Al1 Cu1 Ga2 Ir4 [Amm2, orthorhombic] by GGA-PBEsol => energy of formation -0.43 eV/atom
CrB [Cmcm], (100) surface, 7.2 Å film by r2SCAN+SOC (remark: doubtful) => work function 4.53 eV; vs experiment: CrB (Cmcm): work function 3.03 eV (298 K)
C1 Ge1 Si1 Sn1 [Pmc2<sub>1</sub>, orthorhombic] by HSE => density of states within about 0.4 eV of the Fermi level 0.029 states/eV per atom
C3 Hf1 Ta1 V1(110) slab [I4mm, tetragonal], 8.8 Å film by r²SCAN => calculated band gap 0.00 eV